Calculated properties

Formula & System & Functional & Remark & Result \\
\hline
reaction H$_2$O + S(GeH$_3$)(GeH$_2$OH) → GeH$_2$(OH)$_2$ + SH(GeH$_3$) in aqueous solution & undissociated species, c = 1 mol/L, pure H2O as implicit solvent only & LC-ωPBE-D3(BJ)/SMD//B3LYP-D4 & checked against only a few measurements & change in Gibbs energy on reaction at 25 °C 9.9 kJ mol⁻¹ \\
the aqueous reaction H2O2 + GeH(SiH3)3 → H2O + GeH(SiH3)2(OSiH3) & undissociated molecules at 1 mol/L in pure water, no explicit solvent & PBE0-D3(BJ)/SMD//B3LYP-D4 & checked against only a few measurements & change in Gibbs energy on reaction at 25 °C -389.5 kJ mol⁻¹ \\
reaction HF + SiHF$_2$(GeH$_3$) → SiHF$_3$ + GeH$_4$ in aqueous solution & undissociated species, c = 1 mol/L, pure H2O as implicit solvent only & r²SCAN-D4/SMD//B3LYP-D4 & checked against only a few measurements; the continuum hydrates HF too weakly & change in Gibbs energy on reaction at 25 °C -139.4 kJ mol⁻¹ \\
reaction Br$_2$ + In(OH)$_2$(PH$_2$)(H$_2$O) → PH$_2$Br + InBr(OH)$_2$(H$_2$O) in aqueous solution & undissociated species, c = 1 mol/L, pure H2O as implicit solvent only & r²SCAN-D4/SMD//B3LYP-D4 & checked against only a few measurements & change in Gibbs energy on reaction at 25 °C -193.4 kJ mol⁻¹ \\
reaction HF + SiF$_3$(OAs(OH)$_2$) → SiF$_4$ + As(OH)$_3$ in aqueous solution & undissociated species, c = 1 mol/L, pure H2O as implicit solvent only & ωB97M-V/SMD//B3LYP-D4 & checked against only a few measurements; the continuum hydrates HF too weakly & change in Gibbs energy on reaction at 25 °C -14.2 kJ mol⁻¹; Δ$_r$E (electronic) -2.0 kJ mol⁻¹ \\
reaction HF + Zr(OH)$_3$(OHf(OH)$_3$) → HfF(OH)$_3$ + Zr(OH)$_4$ in aqueous solution & undissociated species, c = 1 mol/L, pure H2O as implicit solvent only & r²SCAN-D4/SMD//B3LYP-D4 & checked against only a few measurements; the continuum hydrates HF too weakly & change in Gibbs energy on reaction at 25 °C -51.0 kJ mol⁻¹ \\
reaction HF + Si(OH)$_3$(OHfF$_3$) → Si(OH)$_4$ + HfF$_4$ in aqueous solution & undissociated species, c = 1 mol/L, pure H2O as implicit solvent only & LC-ωPBE-D3(BJ)/SMD//B3LYP-D4 & checked against only a few measurements; the continuum hydrates HF too weakly & change in Gibbs energy on reaction at 25 °C -37.6 kJ mol⁻¹ \\
aqueous reaction H2O + [SiH(OH)(BH3)(SiH3)]⁻ → [Si(OH)2(BH3)(SiH3)]⁻ + H2 & undissociated species, c = 1 mol/L, pure H2O as implicit solvent only & LC-ωPBE-D3(BJ)/SMD//B3LYP-D4 & checked against only a few measurements & change in Gibbs energy on reaction at 25 °C -70.8 kJ mol⁻¹ \\
reaction Si(OH)$_2$(OSiH$_3$)(CH$_2$CH$_3$) + HF → SiF(OH)$_2$(CH$_2$CH$_3$) + SiH$_3$(OH) in aqueous solution & undissociated species, c = 1 mol/L, pure H2O as implicit solvent only & LC-ωPBE-D3(BJ)/SMD//B3LYP-D4 & checked against only a few measurements; the continuum hydrates HF too weakly & change in Gibbs energy on reaction at 25 °C -28.8 kJ mol⁻¹ \\
reaction H$_2$O + SiH$_2$(OH)(OSiH$_3$) → SiH$_2$(OH)$_2$ + SiH$_3$(OH) in aqueous solution & undissociated species, c = 1 mol/L, pure H2O as implicit solvent only & DLPNO-CCSD(T)/CBS//B3LYP-D4 plus ωB97M-V/SMD solvation & checked against only a few measurements & change in Gibbs energy on reaction at 25 °C 7.5 kJ mol⁻¹ \\
the aqueous reaction H2O + SiH(OH)(SiH3)2 → SiH(OH)2(SiH3) + SiH4 & undissociated molecules at 1 mol/L in pure water, no explicit solvent & ωB97M-V/SMD//B3LYP-D4 & checked against only a few measurements & change in Gibbs energy on reaction at 25 °C -110.0 kJ mol⁻¹; Δ$_r$E (electronic) -95.2 kJ mol⁻¹ \\
reaction CH$_3$C(O)OOH + SiH$_2$F$_2$ → CH$_3$COOH + SiHF$_2$(OH) in aqueous solution & undissociated species, c = 1 mol/L, pure H2O as implicit solvent only & LC-ωPBE-D3(BJ)/SMD//B3LYP-D4 & checked against only a few measurements & change in Gibbs energy on reaction at 25 °C -458.4 kJ mol⁻¹ \\
reaction CH$_3$C(O)OOH + SnH$_3$(GeH$_3$) → CH$_3$COOH + SnH$_3$(OGeH$_3$) in aqueous solution & undissociated species, c = 1 mol/L, pure H2O as implicit solvent only & ωB97M-V/C-PCM//B3LYP-D4 & checked against only a few measurements & change in Gibbs energy on reaction at 25 °C -323.5 kJ mol⁻¹ \\
the aqueous reaction CH3C(O)OOH + Si(OH)(NH2)(SiH3)2 → CH3COOH + Si(OH)(NH2)(SiH3)(OSiH3) & undissociated molecules at 1 mol/L in pure water, no explicit solvent & ωB97M-V/SMD//B3LYP-D4 & checked against only a few measurements & change in Gibbs energy on reaction at 25 °C -542.9 kJ mol⁻¹; Δ$_r$E (electronic) -550.6 kJ mol⁻¹ \\
the aqueous reaction H2O + SiH2(OH)(PH2) → SiH2(OH)2 + PH3 & undissociated molecules at 1 mol/L in pure water, no explicit solvent & ωB97M-V/C-PCM//B3LYP-D4 & checked against only a few measurements & change in Gibbs energy on reaction at 25 °C -93.8 kJ mol⁻¹ \\
the aqueous reaction H2O + Hf(OH)3(NHHf(OH)3) → Hf(OH)3(NH2) + Hf(OH)4 & undissociated molecules at 1 mol/L in pure water, no explicit solvent & ωB97M-V/C-PCM//B3LYP-D4 & checked against only a few measurements & change in Gibbs energy on reaction at 25 °C -39.7 kJ mol⁻¹ \\